First-principles data

With DFT-r2SCAN, we obtain for the (001) surface of Ti6Ge5 (space group Ibam) a surface energy of 1.69 J m⁻².

With DFT-r2SCAN, we obtain for IrLaSi3(110) (space group I4mm) a surface energy of 1.40 J m⁻².

Calculations on La2O3(10-10) (space group R-3c) with r2SCAN+rVV10 yield a surface energy of 1.14 J m⁻².

With DFT-r2SCAN, we obtain for the (210) surface of NiGe (space group P213) (no spin) a surface energy of 0.57 J m⁻².

With DFT-r2SCAN, we obtain for RuAs(100) (space group Pm-3m) a surface energy of 0.78 J m⁻².

Calculations on CaSrSiO4(121) (space group Pnma) with DFT-r2SCAN yield a surface energy of 1.04 J m⁻².

Calculations on NiMgY2O6(112) (space group P21/c) (nonmagnetic calculation) with DFT-r2SCAN yield a surface energy of 1.56 J m⁻².

With DFT-r2SCAN, we obtain for Au2Ta(010) (space group Cmcm) a surface energy of 1.36 J m⁻².